Computed values

Fe₂CoAl₄ intermetallic (space group #139), (112) slab by r2SCAN -> surface energy 1.9 J/m²
MgSbF₅(102̄) surface (space group #14) by r2SCAN -> surface energy 0.3 J/m²